DFT results

AgAu$_3$ in Cmmm, orthorhombic
functional: GGA-PBEsol
E$_f$: -0.04 eV atom⁻¹

HgCd$_3$Zn$_2$O$_6$ in P1, triclinic
functional: HSE
E$_f$: -1.02 eV atom⁻¹

Ti$_5$Rh$_4$Ru in P4/mmm, tetragonal
functional: GGA-PBEsol
D(E) averaged from about 0.2 eV below to about 0.2 eV above E$_F$: 1.173 states/eV per atom

Ag3Tl3Te5Se in Cm
functional: HSE
E$_f$: -0.09 eV atom⁻¹